## SiC (4H polytype, (0001) surface, each top Si singly H-terminated), etch step (*C)3Si(OH) + H2O(g) → (*C)2Si(OH)2 + *CH (H2O breaking the Si-C back bond), simulation cell of 0.98 nm²
HSE06-D3(BJ)//r2SCAN+rVV10 with a ωB97M-V cluster correction results
remark: not checked against measurements; on the hexagonally stacked one of this polytype's two terraces
E$_{ads}$ of the reactant (negative if bound): -0.34 eV
reaction energy from separated reactants to product: 1.36 eV

## isolated W adatom on Ta(110) with 25% Mn in the top layer
transition-state theory on RPBE with PBEsol's prefactor results
remark: not checked against measurements; the clean slab's structure differs between functionals; the added element's arrangement is assumed
jump rate per path along the easiest diffusion direction at 25 °C: 4.7e-14 s⁻¹
jump rate per path along the easiest diffusion direction at 100 °C: 7.2e-09 s⁻¹
jump rate per path along the easiest diffusion direction at 250 °C: 0.0059 s⁻¹
jump rate per path along the easiest diffusion direction at 400 °C: 11 s⁻¹

## ferroelectric orthorhombic HfO$_{2}$, Ti-Zr pair (Ti$_{\mathrm{Hf}}$–Zr$_{\mathrm{Hf}}$), charge -2, spin 1, about C1 symmetry, nucleus: Zr with 7 O at 2.03 to 2.35 Å, part of the defect, 3.67 Å from the atom with the most spin
DD-PBE0 on HSE06 geometries results
remark: hardly checked against measurements for such a metal; the electron may be partly the host's own; the isotropic part lacks core polarization
axial hyperfine parameter b of ⁹¹Zr (defined by A∥ = a + 2b): -0.19 MHz

## H_i defect near the interface of nitrided SiO$_{2}$ on the (11-20) face of 4H-SiC, interface 1, site 3.7 Å inside 4H-SiC, bonding (1C, 1Si) at +1 and 3Si at -1
TASK results
remark: one site in one model; a metastable level in HSE06; the same calculation in HSE06 missed its lab check
E(+1/0) − E$_{V}$ in terms of the 4H-SiC valence band edge: 2.26 eV
E(0/-1) − E$_{V}$ in terms of the 4H-SiC valence band edge: 0.85 eV